DFT results

GaAlIn₂S₃Se, atomically thin sheet
functional: HSE06@PBE
remark: doubtful
ionization energy: 6.71 eV

CaCo2SiP (I4mm), (100) surface, 7.6 Å film
functional: r2SCAN meta-GGA
work function: 4.19 eV